{"compound": "non-crystalline In–Ga–Zn oxide with [In]:[Ga]:[Zn] = 2:3:1", "system": "O atom (bonded to 2 In and 1 Zn at 1.96 to 2.15 Å), undefected host, quenched structure no. 3", "method": "DFT-r2SCAN", "remark": "such values missed their lab check; a learned potential made the glass; the sign means little, as η is near 1", "quadrupole coupling C_Q of ¹⁷O [MHz]": 2.84, "field-gradient asymmetry η": 0.90}
{"compound": "In-Ga-O in the amorphous phase (In:Ga at. ratio 2:1)", "system": "O atom (bonded to 3 In; 2.97 Å from the defect) at an O vacancy holding one H (charge -1; as H on metal; the missing O was bonded to 2 In and 1 Ga; nearest metals Ga at 1.5 Å, In at 2.0 Å, In at 2.6 Å, In at 3.2 Å and Ga at 3.2 Å)", "method": "HSE06 on r2SCAN geometries", "remark": "such values missed their lab check; a learned potential made the glass; it may ionize in a larger cell; metals trap two of the electrons, and in HSE06 such forms are almost never as stable as charge +1", "quadrupole coupling C_Q of ¹⁷O [MHz]": 4.89}
{"compound": "non-crystalline In–Ga–Zn oxide with [In]:[Ga]:[Zn] = 3:2:1", "system": "O atom (bonded to 2 Ga and 2 Zn at 1.88 to 2.37 Å), undefected host, quenched structure no. 6", "method": "HSE06 on r2SCAN geometries", "remark": "such values missed their lab check; a learned potential made the glass", "quadrupole coupling C_Q of ¹⁷O [MHz]": 4.05}
{"compound": "Ga-Zn-O in the amorphous phase (Ga:Zn at. ratio 1:1)", "system": "O atom (neighbours Ga at 1.81 Å (which has 4 O), Zn at 1.89 Å (4 O), Ga at 1.90 Å (3 O); 2.96 Å from the defect) at an O vacancy (charge 0; the missing O was bonded to 1 Ga and 2 Zn; nearest metals Ga at 1.5 Å, Zn at 1.8 Å, Zn at 2.1 Å, Ga at 2.8 Å and Ga at 3.3 Å)", "method": "LAK on r2SCAN geometries", "remark": "such values missed their lab check; a learned potential made the glass", "quadrupole coupling C_Q of ¹⁷O [MHz]": 4.93, "field-gradient asymmetry η": 0.51}
{"compound": "In-Ga-O in the amorphous phase (In:Ga at. ratio 1:2)", "system": "O atom (neighbours Ga at 1.88 Å (which has 4 O), Ga at 1.88 Å (5 O), In at 2.20 Å (5 O); 2.26 Å from the defect) at an O vacancy (charge +2; the missing O was bonded to 2 In and 2 Ga; nearest metals In at 2.0 Å, Ga at 2.3 Å, Ga at 2.4 Å, In at 2.5 Å and In at 3.5 Å)", "method": "DFT-r2SCAN", "remark": "such values missed their lab check; a learned potential made the glass", "quadrupole coupling C_Q of ¹⁷O [MHz]": 2.94, "field-gradient asymmetry η": 0.62}
{"compound": "Ga-Zn-O in the amorphous phase (Ga:Zn at. ratio 5:1)", "system": "O atom (bonded to 3 Ga; 3.01 Å from the defect) at interstitial H (charge +1; as a hydroxyl; nearest metals Ga at 2.4 Å, Ga at 2.4 Å, Ga at 2.8 Å, Ga at 3.0 Å and Ga at 3.1 Å)", "method": "LAK on r2SCAN geometries", "remark": "such values missed their lab check; a learned potential made the glass", "quadrupole coupling C_Q of ¹⁷O [MHz]": 4.24}
{"compound": "In-Zn-O in the amorphous phase (In:Zn at. ratio 5:1)", "system": "O atom (bonded to 4 In at 2.21 to 2.23 Å), undefected host, quenched structure no. 7", "method": "HSE06 on r2SCAN geometries", "remark": "such values missed their lab check; a learned potential made the glass; the sign means little, as η is near 1", "quadrupole coupling C_Q of ¹⁷O [MHz]": 1.43}
{"compound": "non-crystalline In–Ga–Zn oxide with [In]:[Ga]:[Zn] = 5:1:6", "system": "O atom (bonded to 4 Zn; 3.46 Å from the defect) at an O vacancy (charge 0; the missing O was bonded to 1 In and 2 Zn; nearest metals In at 1.3 Å, Zn at 1.7 Å, Zn at 2.7 Å, Zn at 2.8 Å and Zn at 3.2 Å)", "method": "LAK on r2SCAN geometries", "remark": "such values missed their lab check; a learned potential made the glass; includes a lasting rearrangement of the glass", "quadrupole coupling C_Q of ¹⁷O [MHz]": 1.72}
{"compound": "am-In2O3", "system": "O atom (bonded to 4 In; 2.81 Å from the defect) at an O vacancy (charge +2; the missing O was bonded to 4 In; nearest metals In at 2.1 Å, In at 2.1 Å, In at 2.6 Å, In at 3.0 Å and In at 3.5 Å)", "method": "HSE06 on r2SCAN geometries", "remark": "such values missed their lab check; a learned potential made the glass", "quadrupole coupling C_Q of ¹⁷O [MHz]": 2.25}
{"compound": "am-Ga2O3", "system": "O atom (bonded to 4 Ga; 2.64 Å from the defect) at interstitial H (charge -1; as H on metal; nearest metals Ga at 1.6 Å, Ga at 1.9 Å, Ga at 2.9 Å, Ga at 3.0 Å and Ga at 3.4 Å)", "method": "DFT-r2SCAN", "remark": "such values missed their lab check; a learned potential made the glass; usually not the lowest form at this charge; includes a lasting rearrangement of the glass; the sign means little, as η is near 1", "quadrupole coupling C_Q of ¹⁷O [MHz]": 1.88, "field-gradient asymmetry η": 0.95}
{"compound": "amorphous Ga-Zn oxide (Ga:Zn = 2:1)", "system": "O atom (bonded to 2 Ga and 1 Zn; 3.26 Å from the defect) at an O vacancy (charge 0; the missing O was bonded to 3 Ga; nearest metals Ga at 1.3 Å, Ga at 1.8 Å, Ga at 2.9 Å, Zn at 3.4 Å and Ga at 3.5 Å)", "method": "LAK on r2SCAN geometries", "remark": "such values missed their lab check; a learned potential made the glass; includes a lasting rearrangement of the glass", "quadrupole coupling C_Q of ¹⁷O [MHz]": 5.10}
{"compound": "non-crystalline In–Ga–Zn oxide with [In]:[Ga]:[Zn] = 1:4:1", "system": "O atom (bonded to 2 In, 1 Ga and 1 Zn; 3.10 Å from the defect) at interstitial H (charge -1; as a hydroxyl; nearest metals Ga at 2.3 Å, Ga at 2.5 Å, Ga at 2.5 Å, Ga at 2.9 Å and In at 3.3 Å)", "method": "LAK on r2SCAN geometries", "remark": "such values missed their lab check; a learned potential made the glass; metals trap two of the electrons, and in HSE06 such forms are almost never as stable as charge +1; includes a lasting rearrangement of the glass", "quadrupole coupling C_Q of ¹⁷O [MHz]": -2.94}
{"compound": "In-Ga-O in the amorphous phase (In:Ga at. ratio 1:5)", "system": "O atom (bonded to 1 In and 2 Ga at 1.87 to 2.08 Å), undefected host, quenched structure no. 3", "method": "HSE06 on r2SCAN geometries", "remark": "such values missed their lab check; a learned potential made the glass", "quadrupole coupling C_Q of ¹⁷O [MHz]": 6.46}
{"compound": "am-InGaZnO4", "system": "O atom (bonded to 2 Ga and 1 Zn; to 1 In, 2 Ga and 1 Zn without the defect; 2.75 Å from the defect) at an O vacancy holding one H (charge -1; as H on metal; the missing O was bonded to 1 In, 1 Ga and 1 Zn; nearest metals Zn at 1.7 Å, In at 1.9 Å, Ga at 2.3 Å, Ga at 2.6 Å and Ga at 3.1 Å)", "method": "DFT-r2SCAN", "remark": "such values missed their lab check; a learned potential made the glass; it may ionize in a larger cell; metals trap two of the electrons, and in HSE06 such forms are almost never as stable as charge +1", "quadrupole coupling C_Q of ¹⁷O [MHz]": -3.77, "field-gradient asymmetry η": 0.59}
{"compound": "non-crystalline In–Ga–Zn oxide with [In]:[Ga]:[Zn] = 2:1:3", "system": "O atom (bonded to 1 In, 1 Ga and 2 Zn; 3.21 Å from the defect) at interstitial H (charge +1; as a hydroxyl; nearest metals Zn at 2.4 Å, Zn at 2.5 Å, In at 2.5 Å, Ga at 2.7 Å and In at 2.7 Å)", "method": "LAK on r2SCAN geometries", "remark": "such values missed their lab check; a learned potential made the glass; includes a lasting rearrangement of the glass", "quadrupole coupling C_Q of ¹⁷O [MHz]": 1.67}
{"compound": "Ga-Zn-O in the amorphous phase (Ga:Zn at. ratio 1:2)", "system": "O atom (bonded to 1 Ga and 2 Zn; 3.50 Å from the defect) at an O vacancy holding one H (charge -1; as H on metal; the missing O was bonded to 1 Ga and 3 Zn; nearest metals Zn at 1.7 Å, Ga at 1.9 Å, Zn at 1.9 Å, Zn at 2.0 Å and Zn at 3.5 Å)", "method": "LAK on r2SCAN geometries", "remark": "such values missed their lab check; a learned potential made the glass; it may ionize in a larger cell; metals trap two of the electrons, and in HSE06 such forms are almost never as stable as charge +1", "quadrupole coupling C_Q of ¹⁷O [MHz]": 4.08}